Calculated properties

When the reaction AlBr2I* → AlBrI* + Br* on Al-terminated γ-TiAl(110) is calculated with harmonic transition-state theory on optB88-vdW//rev-vdW-DF2 (remark: the same calculation in rev-vdW-DF2 missed its lab check on barriers), the log10 k_fwd (s⁻¹) at 200 °C is 11.8, the log10 k_fwd (s⁻¹) at 300 °C is 11.9, the log10 k_fwd (s⁻¹) at 400 °C is 12.0, the log10 of the backward rate constant in site⁻¹ s⁻¹ at 300 °C and unit coverages is 11.8 and the log₁₀ of the surface reaction probability per collision from the gas phase at 300 °C is 0.0.
When a surface Ir atom (bonded to 9 Ir, and to C of the adsorbate; 0.1 Å above the adsorbate-free surface's top heavy atom) beside intact adsorbed Ru(EtCp)2 on bare Ir(111) (coverage 0.98 per nm²) is calculated with r2SCAN+rVV10 (remark: partly dissociated, with a bond stretched by over 18%; at best metastable, as a reacted form is lower), the shortest Ir–Ir bond is 2.73 Å, the maximum Ir–Ir bond length is 2.76 Å and the bond length between surface Ir and adsorbate C is 2.07 Å.
When Zr→Ni substitution (Zr in place of Ni) at the Σ3 (112)[1-10] symmetric tilt GB in CsCl-structure NiAl (most stable site, one solute atom per 0.80 nm²) is calculated with DFT (r2SCAN), the smallest Zr-Al spacing around the Zr solute is 2.58 Å, the smallest Zr-Ni spacing around the Zr solute is 2.74 Å, the net Bader charge of the Zr solute is 0.86 e and the Voronoi cell volume of the Zr solute is 14.0 Å3.
We ran PBE0-D3(BJ)//ωB97X-D3(BJ) on the gas-phase dissociative ionization e⁻ + GeMe(NMe2) → GeMe⁺ + NMe2 + 2 e⁻ (remark: not checked against measurements) and found that its thermochemical threshold at 0 K is 10.19 eV.
When an O atom (neighbours Zn at 1.91 Å (which has 4 O), Zn at 1.97 Å (4 O), Zn at 1.99 Å (4 O), Zn at 2.00 Å (4 O); 2.66 Å from the defect) at interstitial H (charge 0; as H on metal; nearest metals Zn at 1.8 Å, Zn at 1.8 Å, Zn at 2.6 Å, Zn at 2.7 Å and Zn at 3.1 Å) in gallium zinc oxide (amorphous, 1 Ga per 5 Zn) is calculated with LAK on r2SCAN geometries (remark: a learned potential made the glass; the structure isn't a minimum in HSE06; this form is never the stable one in HSE06), the isotropic hyperfine interaction constant of the ¹⁷O nucleus is -18.1 MHz, the smallest-magnitude principal value of the ¹⁷O hyperfine tensor is -5.9 MHz, the intermediate-magnitude principal value of the ¹⁷O hyperfine tensor is -6.1 MHz and the ¹⁷O hyperfine coupling A_zz (largest-magnitude principal value) is -42.2 MHz.
We ran a collision-limit estimate on ωB97M(2)//PBE0-D3(BJ) on the gas-phase reaction ReI3 → ReI2 + I (remark: not checked against measurements) and found that its log10 of the upper limit to the high-pressure-limit rate constant (s⁻¹) at 200 °C is -8.0, its log10 of the upper limit to the high-pressure-limit rate constant (s⁻¹) at 300 °C is -3.9 and its log10 of the upper limit to the high-pressure-limit rate constant (s⁻¹) at 400 °C is -1.1.
We ran ωB97M-V//ωB97X-D3(BJ) on gaseous SeH(NMe2) (name: (dimethylamido)hydridoselenium) (remark: not checked against measurements) and found that its vertical IP is 8.96 eV, its adiabatic IE is 7.71 eV, its adiabatic EA (anion relaxes to weakly associated fragments) is 0.46 eV and its anion vertical detachment energy (anion consists of loosely bound fragments) is 2.47 eV.
We ran DFT (r2SCAN) on a vacant Si site next to O on the C site in 4H-SiC (in its lowest form at each charge) (remark: not checked against measurements) and found that its P_min (q = 0), lowest principal value of the elastic dipole tensor P_ij (P > 0 for expansion) is -4.9 eV, its P_2 (q = 0), elastic dipole tensor eigenvalue with P_1 ≤ P_2 ≤ P_3 (positive for expansion) is -3.6 eV and its largest principal value of the elastic dipole tensor in charge state 0 (positive for lattice expansion) is 5.7 eV.